DD-PBE0 gives intermetallic NbIrPb (space group F-43m, no. 216) a theoretical band gap of 0.94 eV. DFT (PBEsol) predicts that O6 Pb1 Se1 Sr1 (space group P312, no. 149) has a static dielectric constant of 12.9.